First-principles data

Q: What does rev-vdW-DF2 give for the reaction Pt(cyclo[CH2CH2CHCHCH2CHCHCH])(CH3)2* → Pt(CH3)2* + cyclo[CH2CH2CHCHCH2CHCHCH]* on Si-terminated PtSi(011) (axes b < a < c) (remark: this method puts whole depositions too far uphill; a pose with a barely broken bond is lower; the surface itself rearranges)?
A: The reaction energy with each species adsorbed separately is -0.88 eV.